DFT results

monoclinic hafnium oxide (P2_1/c), W atom occupying a Hf lattice site paired with a Si atom occupying a Hf lattice site, overall spin moment 2 μB when the defect charge is 0, 1 μB when it is -1, metastable arrangement when it is 0
functional: r2SCAN
remark: may be a broken-symmetry spin state; this method missed its lab check
acceptor ionization energy (0/-1): 3.07 eV
E_CBM - E(0/-1): 1.51 eV

non-crystalline Ga-Zn oxide of metal composition Ga:Zn = 1:1, O atom (bonded to 2 Ga and 1 Zn; 3.60 Å from the defect) at an O vacancy with one H 2.2 Å away (charge -1; as H on metal; the missing O was bonded to 2 Ga and 2 Zn; the metals nearest to the vacant site are Ga at 1.4 Å, Ga at 1.6 Å, Zn at 2.1 Å, Zn at 2.6 Å and Zn at 2.7 Å)
functional: HSE06 on r2SCAN geometries
remark: such values missed their lab check; a learned potential made the glass; metals trap two of the electrons
¹⁷O C_Q: 6.03 MHz

bare p(2×2) buckled-dimer (100) surface of germanium modified by adding 1.6 oxygen atoms per square nanometer, recoil ejection of GeO from the surface, GeO kicked as a unit along the outward surface normal, shared ligands included, bound by 3 Ge-Ge, 1 Ge-O and 1 O-Ge bonds, Ge 0.82 Å below the topmost atom, 1.28 nm² supercell, T = 0 K, one 6.565 eV recoil trajectory
functional: r2SCAN molecular dynamics
outward normal displacement Δz of GeO at 14.96 fs: 0.540 angstrom
outward normal displacement Δz of GeO at 30.94 fs: 1.02 angstrom
outward normal displacement Δz of GeO at 51.82 fs: 1.52 angstrom
outward normal displacement Δz of GeO at 75.73 fs: 2.02 angstrom
outward normal displacement Δz of GeO at 101.35 fs: 2.52 angstrom
outward normal displacement Δz of GeO at 135.63 fs: 3.02 angstrom

non-crystalline In–Ga–Zn oxide with [In]:[Ga]:[Zn] = 5:1:3, Zn atom (bonded to 4 O and 1 H; to 4 O without the defect; 1.98 Å from the defect) at an O vacancy with one H 2.4 Å away (charge -1; as H on metal; the missing O was bonded to 2 In, 1 Ga and 1 Zn; the metals nearest to the vacant site are In at 1.5 Å, In at 1.8 Å, Zn at 2.6 Å, Ga at 2.9 Å and Zn at 3.7 Å)
functional: HSE06 on r2SCAN geometries
remark: such values missed their lab check; a learned potential made the glass; it may ionize in a larger cell; metals trap two of the electrons, and in HSE06 such forms are almost never as stable as charge +1; the sign means little, as η is near 1
C_Q (e²qQ/h) of ⁶⁷Zn: 10.9 MHz